BaZnIrO₅ in C2/c, no. 15
functional: DFT (r2SCAN)
electron mass (along c): 0.68 m_e
electron mass (normal to the bc plane): 4.9 m_e
electron mass (along b): 7.6 m_e

Rb₃LiTc₂O₈ in P3̄m1, no. 164
functional: DFT (r2SCAN)
electron mass (in the ab plane): 16 m_e

Cs₃PtH₅ in P4/mbm, no. 127
functional: DFT (r2SCAN)
electron mass (in the ab plane): 0.98 m_e
electron mass (along c): 0.69 m_e

Tl2TcBr2F4 in C2/m
functional: r²SCAN+rVV10
electron mass (at 3° from [10−1]): 2.1 m_e
electron mass (at 26° from the normal to the ab plane): 6.4 m_e
electron mass (along b): 6.8 m_e

Sr₂MgMoO₆ double perovskite in P2₁/c, no. 14
functional: DFT (r2SCAN)
electron mass (along b): 1.1 m_e
electron mass (at 2° from a): 1.2 m_e
electron mass (at 2° from the normal to the ab plane): 1.7 m_e

NiOsF₆ in R3̄, no. 148
functional: r²SCAN+U
electron mass (in the ab plane): 12 m_e

LiTl₃Pa₂Te₆ in C2/m, no. 12
functional: r²SCAN+rVV10
electron mass (at 7° from the normal to the bc plane): 5.4 m_e
electron mass (along b): 7.7 m_e
electron mass (at 7° from c): 13 m_e

SrMg₁₄FeO₁₆ in Pmmm, no. 47
functional: r²SCAN+U
electron mass (along a): 0.36 m_e
electron mass (along c): 0.36 m_e
electron mass (along b): 0.38 m_e